First-principles data

Ta3In (P4/mmm, No. 123) | optB86b-vdW | magnetic moment 0.0 μB/atom
Pt2Te2Se (R-3m, No. 166) | DFT-r2SCAN | magnetic moment 0.0 μB/atom
Cu2ZnGeTe2S2 (P21212, No. 18) | r2SCAN+rVV10 | magnetic moment 0.0 μB/atom
Th3Hg2C (Pmmn) | DFT-PBEsol | magnetic moment 0.0 μB/atom